Calculated properties

Q: What does rev-vdW-DF2 give for a (100) film of CaAuGa (thickness t ≈ 8 Å (ordered-cell indices), Sr substitution at the outermost Ca sites)?
A: The DOS within ~0.2 eV of E_F is 0.619 states/eV per atom.

Task: estimate the GAM result for the Ni7Al (100) surface (I4/mmm, no. 139) (d_slab = 8.7 Å) (remark: doubtful: it includes the strain energy of another functional's geometry).
Answer: E_surf 2.34 J/m2

Task: estimate the HSE03 result for Pd5Cu4 (I4/mmm, no. 139).
Answer: calculated E_gap 0.00 eV

Task: estimate the HSE06 result for the CsLiSeO4 (110) surface (F-43m, no. 216) (d_slab = 5.8 Å).
Answer: E_surf 0.18 J/m2

Q: What does r²SCAN give for CaZn3Ge2 (C2/m)?
A: The lattice constant a is 16.02 Å, the lattice constant b is 4.072 Å, the unit cell dimension c is 7.572 Å, the density ρ is 5.663 g cm⁻³, the avg. NN distance r_NN is 2.603 Å and the lattice parameter β (conventional cell) is 115.1 deg.

Q: What does GGA-PBEsol give for Na9Li6Mg (Pm-3m, no. 221) (well-separated dopants)?
A: The shortest Mg–Mg distance is 7.767 Å.

Q: What does BLYP give for a (010) film of La2C2O (thickness t ≈ 9 Å (ordered-cell indices), B substitution at the outermost C sites)?
A: The vacuum work function is 2.60 eV.

Task: estimate the r2SCAN+SOC result for ordered Mg0.2Cd0.2Zn0.6Te (Imm2, no. 44) (remark: doubtful: it includes the strain energy of another functional's geometry).
Answer: ΔE_f -0.64 eV/atom